DFT results

CuCdCl4·4H2O (P-1) by r²SCAN+rVV10 → Cu root mean square displacement (1D RMSD) at 0 K 0.052 Å, Cd root mean square displacement (1D RMSD) at 0 K 0.046 Å, O root mean square displacement (1D RMSD) at 0 K 0.075 Å, H root mean square displacement (1D RMSD) at 0 K 0.152 Å, Cl root mean square displacement (1D RMSD) at 0 K 0.062 Å